Computed values

We ran r2SCAN+rVV10 on the reaction Ga(CH3)3(g) + H* → Ga(CH3)2* + CH4(g) (exchange with a surface group; the two bonds swap partners) at a surface Ge atom on Ge(001)-(2×1):H (lateral cell area of 2.56 nm²) and found that its transition-state interatomic distance of the Ga–Ge bond made in the reaction is 2.76 Å, its transition-state interatomic distance of the C–H bond made in the reaction is 1.58 Å, its R(Ga-C) in the transition-state geometry, bond broken is 2.16 Å, its R(Ge-H) in the transition-state geometry, bond broken is 1.87 Å and its minimum possible magnitude of the imaginary frequency at the saddle point is 1049 cm-1.